DFT results

Crystal, Space group, System, Theory, Remark, Result
Ta2NbV3N6, "P-6, No. 174", "neutral antisite vanadium on the tantalum sublattice (site 2 of 2), 36-atom cell", r²SCAN+D3(BJ)-ATM, -, DOS near EF (about ±0.4 eV) 0.267 states/eV per atom
TiMoAlN, "P-3m1, No. 164", "substitutional oxygen impurity at the nitrogen site (next to 6 Mo), 1 in 8", HSE06, -, DOS near EF (about ±0.4 eV) 0.329 states/eV per atom
Au8Ag3In2, "Cmmm, No. 65", -, PBEsol, doubtful, DOS near EF (about ±0.4 eV) 0.304 states/eV per atom
V3Co, Pm-3n, "Bi substituting for V, 1 in 24", HSE06, "doubtful: the average over energy may be far from the value at the Fermi level itself, and can even change the other way", DOS near EF (about ±0.4 eV) 0.565 states/eV per atom
Ir4Cu, "I4/m, No. 87", "substitutional silver impurity at the iridium site, 25% Ag", r2SCAN, -, DOS near EF (about ±0.4 eV) 0.937 states/eV per atom
La2Ni2GeSi, "P4mm, No. 99", -, r2SCAN, -, DOS near EF (about ±0.4 eV) 0.728 states/eV per atom
TaFe4Al3, "P4/mmm, No. 123", -, r2SCAN, -, DOS near EF (about ±0.4 eV) 0.655 states/eV per atom; spin polarisation of the electronic states near the Fermi level -21.63 %; maximum site-projected spin moment 2.048 μ_B
Ir2AuZn4, "Cmmm, No. 65", "neutral vacant iridium site, 28-atom cell", r2SCAN, -, DOS near EF (about ±0.4 eV) 0.275 states/eV per atom
Ta13Mo3, Amm2, "neutral Mo vacancy (next to 1 Mo and 7 Ta), 32-atom cell", PBEsol, -, DOS near EF (about ±0.4 eV) 1.119 states/eV per atom
Sr2Cu3O5, "Cmmm, No. 65", -, r²SCAN-L, -, DOS near EF (about ±0.4 eV) 0.269 states/eV per atom
Ca4AuAg2, "R-3m, No. 166", "substitutional platinum impurity at the silver site, 1 in 8", r²SCAN+D3(BJ)-ATM+SOC, -, DOS near EF (about ±0.4 eV) 0.619 states/eV per atom
V13Mo3, Amm2, "neutral V vacancy (site 3 of 7), 32-atom cell", r2SCAN, -, DOS near EF (about ±0.4 eV) 1.264 states/eV per atom
AlB2-type magnesium diboride, -, "substitutional sodium impurity at the magnesium site, 1 in 8", PBEsol, -, DOS near EF (about ±0.4 eV) 0.236 states/eV per atom
SrTiSn3, "P6_3/mmc, No. 194", -, optB88-vdW, -, DOS near EF (about ±0.4 eV) 0.663 states/eV per atom
Au3Cu, Pm-3m, "V substituting for Au, 1 in 24", HSE06, -, DOS near EF (about ±0.4 eV) 0.248 states/eV per atom; spin polarisation of the electronic states near the Fermi level 0.05 %; maximum site-projected spin moment 2.596 μ_B
Ba2MgGa3Al4, "P-4m2, No. 115", "neutral vacant gallium site (5-fold site), 30-atom cell", PBEsol, -, DOS near EF (about ±0.4 eV) 0.365 states/eV per atom
ScRhAu2, P4/mmm, "neutral Rh vacancy, 32-atom cell", HSE06, -, DOS near EF (about ±0.4 eV) 0.252 states/eV per atom
MgLaGa2Al, "I-4m2, No. 119", "neutral vacant magnesium site, 25-atom cell", r²SCAN+D4+SOC, -, DOS near EF (about ±0.4 eV) 0.369 states/eV per atom
ScMnFe2C, P4/mmm, "B substituting for C, 1 in 8", HSEsol, -, DOS near EF (about ±0.4 eV) 0.363 states/eV per atom; spin polarisation of the electronic states near the Fermi level -16.84 %; total magnetization of the cell 32.83 μ_B; maximum site-projected spin moment 3.097 μ_B
Sc5S7, "C2/m, No. 12", -, LDA, -, DOS near EF (about ±0.4 eV) 0.271 states/eV per atom
Ti4GaN2, "Cmcm, No. 63", -, HSE06, -, DOS near EF (about ±0.4 eV) 0.333 states/eV per atom
beta-nickel monoaluminide, -, "substitutional rhenium impurity at the nickel site, 1 in 16", r²SCAN-L, -, DOS near EF (about ±0.4 eV) 0.474 states/eV per atom
Pd5CuSn2, "Pbam, No. 55", "neutral antisite tin on the palladium sublattice (site 2 of 3), 32-atom cell", LDA, -, DOS near EF (about ±0.4 eV) 0.421 states/eV per atom
LuScGe2, "Pm, No. 6", -, LDA, -, DOS near EF (about ±0.4 eV) 0.500 states/eV per atom
Ba3ScBi2O9, P-3m1, "In substituting for Bi, 1 in 4", HSE06, "doubtful: the average over energy may be far from the value at the Fermi level itself, and can even change the other way", DOS near EF (about ±0.4 eV) 0.007 states/eV per atom
Ru2Pt3, R-3m, "Ag substituting for Pt (next to 12 Pt), 1 in 21", HISS, -, DOS near EF (about ±0.4 eV) 0.739 states/eV per atom
PtPdGe4, "R-3m, No. 166", -, PBEsol, -, DOS near EF (about ±0.4 eV) 0.413 states/eV per atom
Ba4SrSn3O12, "Im-3m, No. 229", "neutral vacant oxygen site (next to 1 Sn), 40-atom cell", PBEsol, -, DOS near EF (about ±0.4 eV) 0.645 states/eV per atom
GeSi5C5Sn, "Pm, No. 6", -, AM05, -, DOS near EF (about ±0.4 eV) 0.082 states/eV per atom
NbMo4CuAl2, "Pm, No. 6", -, vdW-DF3-opt1, -, DOS near EF (about ±0.4 eV) 0.628 states/eV per atom
Hf2Ni12Si7, "P-3, No. 147", -, r2SCAN, -, DOS near EF (about ±0.4 eV) 0.474 states/eV per atom
TiTaWMo, "F-43m, No. 216", "neutral antisite molybdenum on the tungsten sublattice, 32-atom cell", PBEsol, -, DOS near EF (about ±0.4 eV) 1.165 states/eV per atom